First-principles data

Crystal  Space group  Case  Functional  Remark  Result
RuCoCuAl  F-43m, cubic  (110) surface, slab thickness = 8.2 Å  HSE06  -  density of states within about 0.2 eV of the Fermi energy 0.376 states/eV per atom; spin polarization P close to the Fermi level -12.95 %; largest local magnetic moment (spin contribution) 2.066 μ_B
CaPdIn2  Cmcm, orthorhombic  -  vdW-DF2  -  density of states within about 0.2 eV of the Fermi energy 0.429 states/eV per atom
LaNiSb  P63/mmc  (11-20) surface, 10.9 Å film  MS-PBEl  -  density of states within about 0.2 eV of the Fermi energy 0.266 states/eV per atom
MoCo2Pt  I-4m2, tetragonal  -  PBEsol  -  density of states within about 0.2 eV of the Fermi energy 1.075 states/eV per atom; ⟨v_F⟩ 2.561 10⁵ m/s; spin polarization P close to the Fermi level -31.85 %; shear modulus (VRH average) 130.2 GPa; modulus of elasticity (Hill average) 338.1 GPa; elastic tensor component C11 379.0 GPa
Y5PtZn4  P4/mmm  (110) surface, 7.5 Å film  PBEsol  -  density of states within about 0.2 eV of the Fermi energy 0.933 states/eV per atom
Sc3Mo4  I4/mmm  (100) surface, 7.9 Å film  r2SCAN  -  density of states within about 0.2 eV of the Fermi energy 1.375 states/eV per atom
Ru5PdGa6  Immm, orthorhombic  (001) surface, slab thickness = 12.7 Å  r2SCAN  -  density of states within about 0.2 eV of the Fermi energy 0.813 states/eV per atom
LaSc5Zn4  P4/mmm  (101) surface, 9.8 Å film  HSE06  -  density of states within about 0.2 eV of the Fermi energy 0.688 states/eV per atom
Ti5MoCu2  I4/mmm  (100) surface, 6.7 Å film  PBEsol  -  density of states within about 0.2 eV of the Fermi energy 1.418 states/eV per atom
FeCoSi  Pnma, orthorhombic  (010) surface, slab thickness = 7.4 Å  HSE06  -  density of states within about 0.2 eV of the Fermi energy 0.209 states/eV per atom; spin polarization P close to the Fermi level -1.01 %; largest local magnetic moment (spin contribution) 3.131 μ_B
LaRhCuZn  R3m, rhombohedral  (11-20) surface, slab thickness = 6.4 Å  MS-PBEl  -  density of states within about 0.2 eV of the Fermi energy 0.497 states/eV per atom
CaMgLa2  P4mm  (110) surface, 7.8 Å film  r2SCAN  doubtful  density of states within about 0.2 eV of the Fermi energy 1.339 states/eV per atom
CuAuSn  F-43m, cubic  (110) surface, slab thickness = 4.3 Å  TM  doubtful  density of states within about 0.2 eV of the Fermi energy 0.734 states/eV per atom
D03 Fe3Ge  -  (110) surface, slab thickness = 8.0 Å  MGGAC  -  density of states within about 0.2 eV of the Fermi energy 0.691 states/eV per atom; spin polarization P close to the Fermi level -39.20 %; largest local magnetic moment (spin contribution) 2.964 μ_B
Zr2NbIn  P4/mmm, tetragonal  (110) surface, slab thickness = 12.4 Å  PBEsol  -  density of states within about 0.2 eV of the Fermi energy 1.162 states/eV per atom
Zr4GeC2As  P-6m2, hexagonal  (11-20) surface, slab thickness = 8.4 Å  HSE03  -  density of states within about 0.2 eV of the Fermi energy 0.315 states/eV per atom
BaFeRhAs2  I-4m2, tetragonal  -  PBEsol+SOC  -  density of states within about 0.2 eV of the Fermi energy 0.546 states/eV per atom
AgBiSTe  P4/nmm, tetragonal  (100) surface, slab thickness = 7.0 Å  PBEsol  -  density of states within about 0.2 eV of the Fermi energy 0.137 states/eV per atom
FeCo2B  -  slab model of the (010) surface, ca. 10 Å thick, outermost cobalt exchanged for palladium  r2SCAN  -  density of states within about 0.2 eV of the Fermi energy 0.539 states/eV per atom; spin polarization P close to the Fermi level -55.83 %; largest local magnetic moment (spin contribution) 2.832 μ_B
ordered NiGe0.5Si0.5  P21/m, monoclinic  (001) surface, slab thickness = 11.3 Å  PBEsol  -  density of states within about 0.2 eV of the Fermi energy 0.429 states/eV per atom
VPd3Cu2  P4/mmm, tetragonal  -  rMS-RPBEl  -  density of states within about 0.2 eV of the Fermi energy 0.755 states/eV per atom
Au3In4Sb2  Immm, orthorhombic  -  r2SCAN+SOC  doubtful  density of states within about 0.2 eV of the Fermi energy 0.271 states/eV per atom
Sr2NiCu  -  slab model of the (10-10) surface, slab thickness of about 7 Å, surface indexed in the ordered cell  HSE06  doubtful  density of states within about 0.2 eV of the Fermi energy 0.679 states/eV per atom
EuGa  C2/m, monoclinic  -  BEEF-vdW  -  density of states within about 0.2 eV of the Fermi energy 0.967 states/eV per atom; spin polarization P close to the Fermi level 47.39 %; largest local magnetic moment (spin contribution) 6.611 μ_B